Compound  Symmetry  Case  Method  Remark  Result
hafnium platinum silicide Hf2PtSi2  C2/m  -  PET-OMat-S (machine-learned potential)  -  shear modulus (Hill average) 69.89 GPa; Young's modulus (Hill average) 184.0 GPa; Poisson's ratio (Hill average) 0.316; longitudinal speed of sound in a polycrystal 4.655 km/s; transverse speed of sound in a polycrystal 2.414 km/s; elastic Debye temperature 313.8 K
Zn3N2  P63/mmc  -  PET-OMAD-S (machine-learned potential)  -  shear modulus (Hill average) 59.46 GPa; Young's modulus (Hill average) 157.2 GPa; elastic constant C11 241.3 GPa; elastic constant C12 133.4 GPa; elastic constant C13 85.79 GPa; elastic constant C33 236.7 GPa
Ge2MgSSe2  P-3m1  -  PET-MAD-S 1.6 (machine-learned potential)  -  shear modulus (Hill average) 38.46 GPa; Young's modulus (Hill average) 95.91 GPa; elastic constant C11 112.0 GPa; elastic constant C12 35.17 GPa; elastic constant C13 43.23 GPa; elastic constant C33 100.8 GPa
Na2CdSiSe3Te  Cm  at 0.5 GPa  GGA-PBEsol  -  shear modulus (Hill average) 9.59 GPa; Young's modulus (Hill average) 26.04 GPa; Poisson's ratio (Hill average) 0.358; longitudinal speed of sound in a polycrystal 3.177 km/s; transverse speed of sound in a polycrystal 1.494 km/s
rock-salt copper hydride  -  -  GGA-PBEsol  doubtful: the k-mesh, or the interpolation on it, may be too coarse  shear modulus (Hill average) 41.75 GPa; Young's modulus (Hill average) 114.9 GPa; elastic constant C11 188.1 GPa; elastic constant C12 137.2 GPa; elastic constant C44 58.21 GPa
copper zinc oxide CuZnO2  P3m1  -  SevenNet-l3i5 (machine-learned potential)  -  shear modulus (Hill average) 14.93 GPa; Young's modulus (Hill average) 42.84 GPa; elastic constant C11 155.1 GPa; elastic constant C12 132.5 GPa; elastic constant C13 89.42 GPa; elastic constant C33 108.2 GPa
ordered GaTe0.5Se0.5  P63mc  -  DFT-LDA  -  shear modulus (Hill average) 18.53 GPa; Young's modulus (Hill average) 46.33 GPa; elastic constant C11 87.04 GPa; elastic constant C12 22.73 GPa; elastic constant C13 12.14 GPa
silver sulfide  Cmcm  -  r2SCAN meta-GGA  -  shear modulus (Hill average) 9.38 GPa; Young's modulus (Hill average) 25.82 GPa; Poisson's ratio (Hill average) 0.377; longitudinal speed of sound in a polycrystal 2.658 km/s; transverse speed of sound in a polycrystal 1.182 km/s